Calculated properties

## beryllium interstitial in amorphous Ru₅₀Ta₅₀, initially placed in the largest voids and relaxed, averaged over sites
PBEsol on r2SCAN geometries results
remark: not checked against measurements; a learned potential made the glass
solution energy (against bulk Be): -0.55 eV
solution energy at the easiest hop's saddle (against bulk Be): 0.71 eV

## 4H-SiC (P63mc), B on Si's site next to Mg on Si's site, 4H polytype, charge 0, spin 3/2, on the quasi-cubic site of Si and the quasi-cubic site of Si, about C1 symmetry, nucleus: C with 3 Si at 1.85 to 1.87 Å and 1 Mg at 2.12 Å, 3.52 Å from the atom with the most spin, mean of 2 alike
DD-PBE0 on HSE06 geometries results
remark: the ground state is unsure
isotropic ¹³C hyperfine coupling a: 11.0 MHz
axial ¹³C hyperfine coupling b (A∥ = a + 2b): 13.0 MHz
net spin on the atom (in its Voronoi cell): 0.421 electrons

## polar o-phase HfO₂ (Pca21, No. 29) with S at an anion-site fraction of 3.12%, fully relaxed Hf₃₂O₆₂S₂ supercell
PBEsol results
remark: not checked against measurements
Hill bulk modulus: 212 GPa
Hill shear modulus: 105 GPa

## reaction Ti(N(CH3)2)2Cl2* → Ti(CH3NCH2)(N(CH3)2)Cl2* + H* on Al-terminated γ-TiAl(110) precovered with 17.5 Al per nm², supercell area of 1.37 nm²
harmonic transition-state theory on RPBE//rev-vdW-DF2 results
remark: the barrier may be too high, as the path starts above the reactants' lowest state; the barrier may be too low, as DFT didn't follow the whole path; may be too fast, as any rise to the separated fragments isn't counted
log10 of the reaction probability per collision from the gas (300 °C): -19.2

## antipolar orthorhombic (Pbca) Hf0.5Zr0.5O2 with Sr on 3.12% of the cation sites and compensating vacancies on 1.56% of the O sites, clamped to the polar phase's (111) plane at +3% biaxial strain, in its own lowest orientation, one quasi-random Zr16Hf15SrO63 cell
LDA results
remark: not checked against measurements
theoretical band gap (counting any defect levels): 3.74 eV

## oxygen vacancy near the interface between nitrided SiO₂ and the polar faces of 4H-SiC, 2.3 Å into the amorphous SiO2 from interface 1, the Si face, (0001), of 4H-SiC against nitrided SiO2, total charge +1, reaction: Si-H-Si → Si-Si + H on a nearby anion
r²SCAN results
remark: one path at one site in one model; the products have a lower arrangement; not checked against measurements
reaction energy (final less initial state): 1.55 eV

## an extra Rh atom in organosilicate glass (SiCOH) with CH2 as a quarter of its bridges, charge -1, Fermi level at mid-gap, mean over cells' lowest sites
HSE06 on r2SCAN geometries results
remark: not checked against measurements; the glass is a bond-switching model
solution energy (against a free Rh atom): -0.51 eV

## 1T-hafnium disulphide (P3̄m1, No. 164), Pdᵢ center
G0W0@r2SCAN + r2SCAN+rVV10 relaxation energies results
remark: a lower state may be missing; less sure for a partly filled d or f shell; a charge may not be stable; not converged with the cell's size; not checked against measurements
transition level above valence band (+1/0): 0.71 eV

## ordered Ga₀.₈₇₅Al₀.₁₂₅As (F4̄3m, No. 216), Zr(Al) center, chemically ordered alloy
HSE06 results
remark: a further charge may be stable; this method missed its lab check
highest stable charge: 1 e
lowest stable charge: 0.00 e

## Na atom occupying an Ta site in amorphous Ir₄₅Ta₅₅, site average
RPBE on r2SCAN geometries results
remark: not checked against measurements; a learned potential made the glass; only 2 sites gave a value
substitution energy (against bulk Na and bulk Ta): 3.24 eV

## N(CH₃)₂-precovered (3.7 nm⁻²), Si-terminated Mo₃Si(110) with adsorbed SiH₃SiH₂, supercell area of 1.35 nm²
rev-vdW-DF2 results
remark: this method missed its lab check on clean surfaces; the layer rearranges into a higher form than its reference, and a lower one may exist; an adsorbate has partly split; the search may have missed a lower arrangement of the layer
formation energy (against SiH4(g) and H2(g)): -1.51 eV
change in adsorption energy from the clean surface (positive if weaker): 0.42 eV

## beta-trisilicon tetranitride, V(N)–C(N) complex, 3-fold Si-coordinated N site (mean distance 1.74 Å) and 3-fold Si-coordinated N site (mean distance 1.74 Å), total magnetic moment 1 μB for q = -1 and 0 μB for q = -2, metastable configuration for q = -1
DD-r2SCAN results
remark: the pair isn't bound at some charges; such values missed their lab check
relaxation energy (charge -1, from the geometry of charge -2): 1.02 eV
Huang Rhys factor (charge -1, from the geometry of charge -2): 22
effective phonon energy (charge -1, along the -1/-2 configuration coordinate): 40 meV
relaxation energy (charge -2, from the geometry of charge -1): 1.05 eV
Huang Rhys factor (charge -2, from the geometry of charge -1): 20
effective phonon energy (charge -2, along the -1/-2 configuration coordinate): 47 meV

## C (Fd-3m), Mg on C's site next to O on C's site, charge +2, spin 1, about C3v symmetry, nucleus: O with 3 C at 1.58 Å and 1 Mg at 1.77 Å, part of the defect, 3.03 Å from the atom with the most spin
r2SCAN on HSE06 geometries results
quadrupole coupling eQVzz/h of ¹⁷O: 11.9 MHz
net spin on the atom (in its Voronoi cell): 0.003 electrons

## amorphous multicomponent oxide with In, Ga and Zn cations in a mole ratio of 1:4:1, Zn atom (with a share of the trapped electrons; neighbours O at 1.98, 2.00 and 2.12 Å; nearest metal Ga at 2.47 Å; 1.71 Å from the defect) at an O vacancy (charge 0; the missing O was bonded to 1 In, 2 Ga and 1 Zn; nearest metals Ga at 1.5 Å, Zn at 1.7 Å, Ga at 2.3 Å, In at 2.3 Å and Ga at 3.5 Å)
r2SCAN ΔSCF results
remark: not checked against measurements; a learned potential made the glass
core-level Zn 2p binding-energy shift (relative to its element's mean in the defect-free film): -0.35 eV

## wurtzite beryllia, Naᵢ center, most stable configuration on the diffusion path
r²SCAN results
remark: not checked against measurements
relaxation volume (charge +1, Fermi level at the valence band top): 14.3 Å³
relaxation volume (charge +1, Fermi level at the conduction band bottom): 22.2 Å³

## sublimation 1/2 Mg2(NiPr2)2(tBu)2(s) → MgC10H23N(g), molecular crystal, space group P21/c, Z = 4 in the primitive cell
PBE0-D4//rev-vdW-DF2 results
remark: the same calculation in rev-vdW-DF2 missed its lab check on differences between like compounds
static sublimation energy (no vibrations): 167.2 kJ/mol
sublimation enthalpy at 298 K (estimated as the static energy minus 2RT): 162.2 kJ/mol